{"formula": "Si(100)-(2×1), with one H on each dimer atom", "case": "etch step H2O2(g) → H2O (near the surface, with no covalent bond to it) + O (on its neighbour Si and a further Si), with the surface's Si-Si parted (the first reaction of H2O2 near the Si-Si back bond of (*Si)2(*SiH)SiH), 1.18 nm² cell", "xc": "transition-state theory on rev-vdW-DF2//r²SCAN+rVV10", "remark": "r2SCAN+rVV10 missed its lab check on barriers; another bond may react more easily", "log10 of the rate of crossing the barrier in s⁻¹ (from the gas at 1 Torr, per free site, 25 °C)": -3.3, "log10 of the rate of crossing the barrier in s⁻¹ (from the gas at 1 Torr, per free site, 250 °C)": -1.0, "log10 of the rate of crossing the barrier in s⁻¹ (from the gas at 1 Torr, per free site, 600 °C)": 0.5, "log10 of the rate constant of crossing the barrier in s⁻¹ (from the adsorbed state, 25 °C)": 3.0, "log10 of the rate constant of crossing the barrier in s⁻¹ (from the adsorbed state, 250 °C)": 6.8, "log10 of the rate constant of crossing the barrier in s⁻¹ (from the adsorbed state, 600 °C)": 8.9}
{"formula": "H-Ge(111) surface with each top Ge atom singly terminated", "case": "etch step (*Ge)SiHF2 + H2O(g) → *GeH + SiHF2(OH)(g) (H2O breaking the last Si-Ge back bond), in-plane cell area of 1.25 nm²", "xc": "transition-state theory on HSE06-D3(BJ)//r²SCAN+rVV10", "remark": "r2SCAN+rVV10 missed its lab check on barriers", "log10 of the rate of crossing the barrier in s⁻¹ (from the gas at 1 Torr, per free site, 25 °C)": -14.5, "log10 of the rate of crossing the barrier in s⁻¹ (from the gas at 1 Torr, per free site, 250 °C)": -7.6, "log10 of the rate of crossing the barrier in s⁻¹ (from the gas at 1 Torr, per free site, 600 °C)": -3.8, "log10 of the rate constant of crossing the barrier in s⁻¹ (from the adsorbed state, 25 °C)": -6.8}
{"formula": "clean SrO-terminated (001) surface of tetragonal SrTiO3", "case": "etch step CH3Cl(g) → CH3 (on 1 O and 1 Sr) + Cl (on 2 Sr) (CH3Cl breaking its C-Cl bond), cell area 1.21 nm²", "xc": "transition-state theory on ωB97M-V//r²SCAN+rVV10", "remark": "not checked against measurements", "log10 of the rate of crossing the barrier in s⁻¹ (from the gas at 1 Torr, per free site, 25 °C)": -14.0, "log10 of the rate of crossing the barrier in s⁻¹ (from the gas at 1 Torr, per free site, 250 °C)": -7.1, "log10 of the rate of crossing the barrier in s⁻¹ (from the gas at 1 Torr, per free site, 600 °C)": -3.2, "log10 of the rate constant of crossing the barrier in s⁻¹ (from the adsorbed state, 25 °C)": -10.6, "log10 of the rate constant of crossing the barrier in s⁻¹ (from the adsorbed state, 250 °C)": -0.8, "log10 of the rate constant of crossing the barrier in s⁻¹ (from the adsorbed state, 600 °C)": 4.4}
{"formula": "hydroxyl-covered α-Al2O3(0001) surface bearing 15.3 bridging OH groups nm⁻²", "case": "reaction O-H* + Si2Cl6 → O-Si(SiCl3)Cl2* + HCl (first ligand exchange; SiCl3 = trichlorosilyl), surface supercell of 1.37 nm²", "xc": "transition-state theory on rev-vdW-DF2//r²SCAN+rVV10", "remark": "r2SCAN+rVV10 missed its lab check on barriers", "log10 of the rate of crossing the barrier in s⁻¹ (from the gas at 1 Torr, per free site, 100 °C)": -3.6, "log10 of the rate of crossing the barrier in s⁻¹ (from the gas at 1 Torr, per free site, 200 °C)": -2.8, "log10 of the rate of crossing the barrier in s⁻¹ (from the gas at 1 Torr, per free site, 300 °C)": -2.3, "log10 of the rate of crossing the barrier in s⁻¹ (from the gas at 1 Torr, per free site, 400 °C)": -1.9}
{"formula": "clean Si(001)-2×1 with a single P atom immediately beneath the site", "case": "reaction GeH4(g) → GeH3* + H* (dissociative adsorption) at the two atoms of one dimer (bare Si and bare Si), surface supercell of 2.36 nm²", "xc": "transition-state theory on rev-vdW-DF2//r²SCAN+rVV10", "remark": "r2SCAN+rVV10 missed its lab check on barriers", "log10 of the rate of crossing the barrier in s⁻¹ (from the gas at 1 Torr, per free site, 400 °C)": 2.2, "log10 of the rate of crossing the barrier in s⁻¹ (from the gas at 1 Torr, per free site, 600 °C)": 2.4, "log10 of the rate of crossing the barrier in s⁻¹ (from the gas at 1 Torr, per free site, 800 °C)": 2.6, "log10 of the rate of crossing the barrier in s⁻¹ (from the gas at 1 Torr, per free site, 1000 °C)": 2.7, "log10 of the rate constant of crossing the barrier in s⁻¹ (from the adsorbed state, 400 °C)": 9.6, "log10 of the rate constant of crossing the barrier in s⁻¹ (from the adsorbed state, 600 °C)": 10.2}
{"formula": "H-passivated Si(001)-2×1, except at the reaction site, with a single subsurface As atom just below that site", "case": "reaction SiHCl3(g) → SiHCl2* + Cl* (dissociative adsorption) at the two atoms of one dimer (bare Si and bare Si), surface supercell of 2.36 nm²", "xc": "transition-state theory on HSE06-D3(BJ)//r²SCAN+rVV10", "remark": "r2SCAN+rVV10 missed its lab check on barriers", "log10 of the rate of crossing the barrier in s⁻¹ (from the gas at 1 Torr, per free site, 400 °C)": 2.4, "log10 of the rate of crossing the barrier in s⁻¹ (from the gas at 1 Torr, per free site, 600 °C)": 2.1, "log10 of the rate of crossing the barrier in s⁻¹ (from the gas at 1 Torr, per free site, 800 °C)": 1.9, "log10 of the rate of crossing the barrier in s⁻¹ (from the gas at 1 Torr, per free site, 1000 °C)": 1.8, "log10 of the rate constant of crossing the barrier in s⁻¹ (from the adsorbed state, 400 °C)": 9.4, "log10 of the rate constant of crossing the barrier in s⁻¹ (from the adsorbed state, 600 °C)": 9.9}
{"formula": "α-cristobalite SiO2(101) with 4.9 × 10¹⁴ F atoms per cm²", "case": "ligand transfer F* + SiCl(CH3)3 → Cl* + SiF(CH3)3, which hands Cl to a top Si atom (originally bonded to 3 O and 1 F), cell area 1.63 nm²", "xc": "transition-state theory on ωB97M-V//r²SCAN+rVV10", "remark": "r2SCAN+rVV10 missed its lab check on barriers", "log10 of the rate of crossing the barrier in s⁻¹ (from the gas at 1 Torr, per free site, 150 °C)": -17.7, "log10 of the rate of crossing the barrier in s⁻¹ (from the gas at 1 Torr, per free site, 250 °C)": -14.3, "log10 of the rate of crossing the barrier in s⁻¹ (from the gas at 1 Torr, per free site, 350 °C)": -11.9, "log10 of the rate constant of crossing the barrier in s⁻¹ (from the adsorbed state, 150 °C)": -11.3, "log10 of the rate constant of crossing the barrier in s⁻¹ (from the adsorbed state, 250 °C)": -7.0, "log10 of the rate constant of crossing the barrier in s⁻¹ (from the adsorbed state, 350 °C)": -4.0}
{"formula": "YF3(010) surface", "case": "ligand transfer F* + SiHCl(CH3)2 → Cl* + SiHF(CH3)2, which hands Cl to a top Y atom (originally bonded to 8 F), cell area 1.66 nm²", "xc": "transition-state theory on ωB97M-V//r²SCAN+rVV10", "remark": "r2SCAN+rVV10 missed its lab check on barriers", "log10 of the rate of crossing the barrier in s⁻¹ (from the gas at 1 Torr, per free site, 150 °C)": -2.3, "log10 of the rate of crossing the barrier in s⁻¹ (from the gas at 1 Torr, per free site, 250 °C)": -1.8, "log10 of the rate of crossing the barrier in s⁻¹ (from the gas at 1 Torr, per free site, 350 °C)": -1.5, "log10 of the rate constant of crossing the barrier in s⁻¹ (from the adsorbed state, 150 °C)": 2.9, "log10 of the rate constant of crossing the barrier in s⁻¹ (from the adsorbed state, 250 °C)": 4.6, "log10 of the rate constant of crossing the barrier in s⁻¹ (from the adsorbed state, 350 °C)": 5.8}
{"formula": "Si0.5Ge0.5(001) 2×1 surface with spectator H adatoms away from the reaction site", "case": "reaction Ge2H6(g) → GeH3* + GeH3* (dissociative adsorption) at the two atoms of one dimer (bare Si and bare Si), surface supercell of 2.46 nm²", "xc": "transition-state theory on rev-vdW-DF2//r²SCAN+rVV10", "remark": "r2SCAN+rVV10 missed its lab check on barriers; a lower path may exist; one random arrangement of the alloy", "log10 of the rate of crossing the barrier in s⁻¹ (from the gas at 1 Torr, per free site, 400 °C)": 0.0, "log10 of the rate of crossing the barrier in s⁻¹ (from the gas at 1 Torr, per free site, 600 °C)": 0.4, "log10 of the rate of crossing the barrier in s⁻¹ (from the gas at 1 Torr, per free site, 800 °C)": 0.7, "log10 of the rate of crossing the barrier in s⁻¹ (from the gas at 1 Torr, per free site, 1000 °C)": 0.9, "log10 of the rate constant of crossing the barrier in s⁻¹ (from the adsorbed state, 400 °C)": 7.7, "log10 of the rate constant of crossing the barrier in s⁻¹ (from the adsorbed state, 600 °C)": 8.7}
{"formula": "fluorinated monoclinic ZrO2(-111), with 18.0 F per nm²", "case": "ligand transfer F* + Hhfac → hfac* + HF, which hands hfac to a top Zr atom (originally bonded to 5 F and 3 O), 1.33 nm² cell", "xc": "transition-state theory on rev-vdW-DF2//r²SCAN+rVV10", "remark": "r2SCAN+rVV10 missed its lab check on barriers; a lower path may exist; the starting site has a lower form; the surface is metastable, as it has a lower form", "log10 of the rate of crossing the barrier in s⁻¹ (from the gas at 1 Torr, per free site, 150 °C)": -9.6, "log10 of the rate of crossing the barrier in s⁻¹ (from the gas at 1 Torr, per free site, 250 °C)": -7.8, "log10 of the rate of crossing the barrier in s⁻¹ (from the gas at 1 Torr, per free site, 350 °C)": -6.6, "log10 of the rate constant of crossing the barrier in s⁻¹ (from the adsorbed state, 150 °C)": -1.8, "log10 of the rate constant of crossing the barrier in s⁻¹ (from the adsorbed state, 250 °C)": 1.0, "log10 of the rate constant of crossing the barrier in s⁻¹ (from the adsorbed state, 350 °C)": 2.9}
{"formula": "Si3N4(0001) (β phase) covered by NH2 at 6.0 per nm² and NH at 6.0 per nm²", "case": "etch step (*N)2(*NH)SiF + MeOH(g) → (*N)2SiF(OCH3)···*NH2 (MeOH adding across the Si-N back bond (to *NH)), cell area 1.50 nm²", "xc": "transition-state theory on ωB97M-V//r²SCAN+rVV10 with a CCSD(T) cluster correction", "remark": "r2SCAN+rVV10 missed its lab check on barriers", "log10 of the rate of crossing the barrier in s⁻¹ (from the gas at 1 Torr, per free site, 25 °C)": -25.2, "log10 of the rate of crossing the barrier in s⁻¹ (from the gas at 1 Torr, per free site, 250 °C)": -14.0, "log10 of the rate of crossing the barrier in s⁻¹ (from the gas at 1 Torr, per free site, 600 °C)": -7.8, "log10 of the rate constant of crossing the barrier in s⁻¹ (from the adsorbed state, 25 °C)": -21.5, "log10 of the rate constant of crossing the barrier in s⁻¹ (from the adsorbed state, 250 °C)": -7.2, "log10 of the rate constant of crossing the barrier in s⁻¹ (from the adsorbed state, 600 °C)": 0.3}
{"formula": "H-covered 4H-SiC(000-1) with bilayer steps", "case": "reaction SiH3(g) + H* → SiH4(g) (abstraction by a radical) at a surface Si atom at a step's edge, 2.62 nm² cell", "xc": "transition-state theory on ωB97M-V//r²SCAN+rVV10 with a CCSD(T) cluster correction", "remark": "r2SCAN+rVV10 missed its lab check on barriers; a barrierless path may exist", "log10 of the rate of crossing the barrier in s⁻¹ (from the gas at 1 Torr, per free site, 1100 °C)": 4.1, "log10 of the rate of crossing the barrier in s⁻¹ (from the gas at 1 Torr, per free site, 1350 °C)": 4.3, "log10 of the rate of crossing the barrier in s⁻¹ (from the gas at 1 Torr, per free site, 1600 °C)": 4.5}